Within r2SCAN meta-GGA, a Zn atom (neighbours O at 1.85, 1.96, 1.99 and 2.04 Å; nearest metal In at 3.08 Å; 3.91 Å from the defect) at interstitial H (charge 0; as H on metal; nearest metals Zn at 1.7 Å, Zn at 1.7 Å, Ga at 3.0 Å, Zn at 3.3 Å and In at 3.4 Å) in InGaZnO4 in a low-density amorphous state at 5.53 g/cm³ (remark: a learned potential made the glass; the structure isn't a minimum in HSE06; this form is never the stable one in HSE06) is found to have a s contribution to the local spin moment in the PAW sphere of 0.003 electrons, a p component of the local spin magnetization in the PAW sphere of 0.004 electrons and a d component of the site-projected spin magnetisation (PAW sphere) of 0.011 electrons.